When the reaction O-GaMe2* + O3 → O-GaMe(OOOMe)* (oxidant's insertion; following O-H* + GaMe3 → O-GaMe2* + CH4; the grafted Ga is bonded to one O and one OH of the surface) on α-cristobalite SiO2(101) with 4.9 single silanols per nm² (1.63 nm² cell) is calculated with rev-vdW-DF2//r²SCAN+rVV10 (remark: not checked against measurements), the reaction energy from separated reactants to product is -2.71 eV and the reaction energy ΔE, separated reactants → product, at the most favorable site found is -2.82 eV. When a recoiling Se atom in WSe2 (2H polytype, bonded to 3 W, 150-atom cell at 0 K, at r2SCAN+rVV10's lattice, kicked about 3° off [000-1], 128° from pointing at a bonded neighbour, on a line that passes 0.2 Å from the W atom 4.9 Å ahead, one trajectory after a recoil of 46.9 eV) is calculated with r²SCAN molecular dynamics, the E_pot(t = 696.85 fs) − E_pot(perfect crystal) is 19.41 eV, the E_pot(t = 1039.26 fs) − E_pot(perfect crystal) is 19.76 eV and the E_pot(t = 1562.83 fs) − E_pot(perfect crystal) is 15.26 eV.